Calculated properties

1. Ca2BiSbO6 in R3, Pb substituting for Bi, 1 in 4: DFT-r2SCAN substitution energy 0.84 eV
2. lithium niobite (LiNbO2), Al replacing Li (Al_Li), substituted fraction x = 1/8: DFT-PBEsol substitution energy 3.66 eV
3. Yb2SnGe2 in P4/mbm, Zn replacing Ge (Zn_Ge), substituted fraction x = 1/12: DFT-HSE06 (remark: doubtful: it includes the strain energy of another functional's geometry) substitution energy 0.47 eV
4. Hf3Ti7Ga3Sb3 in P-62m, Ge replacing Sb (Ge_Sb), substituted fraction x = 1/6: vdW-DF3-opt1 substitution energy -0.59 eV
5. CaAg4Al6 in P-6m2, Pd replacing Ag (Pd_Ag) (9-fold site), substituted fraction x = 1/12: vdW-DF2 substitution energy -2.07 eV
6. KNa2Cu3P2 in R-3m, Mg substituting for Na, 1 in 8: r²SCAN+D4 (remark: doubtful: it includes the strain energy of another functional's geometry) substitution energy 0.89 eV
7. CdIn4As4Se in R3m, S replacing As (S_As) (site 1 of 4), substituted fraction x = 1/16: PET-OMat-S (machine-learned potential) substitution energy -0.67 eV
8. D019 WIr3 in P63/mmc, Pd substituting for W, 1 in 6: MACE-MPA-0 (machine-learned potential) substitution energy 1.87 eV
9. Ca3In4Ge2 in P31m, Pb replacing In (Pb_In) (12-fold site), substituted fraction x = 1/12: vdW-DF3-opt2 (remark: doubtful: it includes the strain energy of another functional's geometry) substitution energy 0.35 eV
10. CuSbF6 in P-31c, Zn replacing Cu (Zn_Cu), substituted fraction x = 1/6: DFT (LDA) (remark: doubtful: it includes the strain energy of another functional's geometry) substitution energy -2.66 eV
11. YTl2BiS4 in P2/m, Pb substituting for Bi, 1 in 4: DFT (LDA) substitution energy 0.20 eV
12. gahnite (ZnAl2O4), Mo replacing Al (Mo_Al), substituted fraction x = 1/8: DFT-HSE06 substitution energy 4.54 eV
13. La4HfAs5 in I4, Sn replacing As (Sn_As) (next to 2 Hf and 4 La), substituted fraction x = 1/15: PET-MAD-S 1.6 (machine-learned potential) substitution energy 2.48 eV
14. Rb2PtBr2I4 in I4/mmm, Cl replacing Br (Cl_Br), substituted fraction x = 1/8: DFT-PBEsol substitution energy -0.15 eV
15. A15 Nb3Si, Pt replacing Si (Pt_Si), substituted fraction x = 1/8: DFT-r2SCAN substitution energy -0.33 eV
16. YAP (YAlO3), As replacing Al (As_Al), substituted fraction x = 1/8: r²SCAN+D3(BJ) substitution energy 8.03 eV